First-principles data

Within r2SCAN+rVV10, the short-circuited Ru(0001)/Pca2_1-Hf0.5Zr0.5O2(111)/Ru(0001) heterostructure (6 cation planes thick, ordered alloy, hcp Ru strained to fit the film, abrupt single-domain model, polarization counted from cubic fluorite, polarized from bottom to top, with one added O atom just under cation plane 2 from the bottom (by its place in the cubic fluorite), one per 45 Å², neutral cell, planes counted from the interface that the polarization points away from) (remark: not checked against measurements; the defect is spread over several sites) is found to have a cation–anion polar displacement along the film normal in cation plane 1 of 0.40 Å, a cation–anion polar displacement along the film normal in cation plane 2 of 0.15 Å, a cation–anion polar displacement along the film normal in cation plane 3 of 0.14 Å, a cation–anion polar displacement along the film normal in cation plane 4 of 0.15 Å, a cation–anion polar displacement along the film normal in cation plane 5 of 0.15 Å and a cation–anion polar displacement along the film normal in cation plane 6 of 0.19 Å.